Simulation summary

r2SCAN+rVV10 on rev-vdW-DF2 geometries predicts that an ordered monolayer of the thiol C6H6S (R-SH → RS* + ½ H2, R = phenyl) on clean copper (111) surface (packing density 4.55 molecules/nm², 2 per supercell) (remark: not checked against measurements) has a Φ$_{bare}$ of 4.96 eV.
r2SCAN+rVV10 on rev-vdW-DF2 geometries gives an ordered monolayer of the carboxylic acid C19H38O2 (R-COOH → RCOO* + ½ H2, R = octadecyl) on clean iridium (111) surface (packing density 5.24 molecules/nm², 1 per supercell) (remark: not checked against measurements) a Φ$_{bare}$ of 5.64 eV.
optB88-vdW on rev-vdW-DF2 geometries predicts that an ordered monolayer of the phosphonic acid C4H11O3P (R-PO(OH)2 → RPO3* + H2, R = butyl) on clean tungsten (110) surface (packing density 4.04 molecules/nm², 2 per supercell) (remark: not checked against measurements; noisy by about 0.05 eV) has a Φ$_{bare}$ of 5.07 eV.
optB88-vdW on rev-vdW-DF2 geometries gives an ordered monolayer of the thiol C4H10S (R-SH → RS* + ½ H2, R = butyl) on bare Ru(0001) (5.29 molecules per nm², 1 per cell) (remark: not checked against measurements; noisy by about 0.05 eV) a Φ$_{bare}$ of 5.32 eV.